With PBE, we obtain for NiCoSi<sub>4</sub> (R-3m) (-2.4% biaxial strain in the (0001) plane, other dimensions held) a calculated energy gap of 0.0 eV.